Calculated properties

[PET-OMAD-S (machine-learned potential)] Na₂AgInP₂ (sodium silver indium phosphide) (P4̄m2): second-order elastic constant C44 = 17.21 GPa, Poisson's ratio (Voigt–Reuss–Hill average) = 0.313, polycrystalline longitudinal elastic wave velocity v_l = 3.928 km s⁻¹, speed of sound (shear waves, polycrystal) = 2.049 km s⁻¹, θ_D from the mean sound velocity = 247.3 K
[PET-OMAD-S (machine-learned potential)] CdBe₄S₅ (cadmium beryllium sulfide) (R3m): second-order elastic constant C44 = 37.60 GPa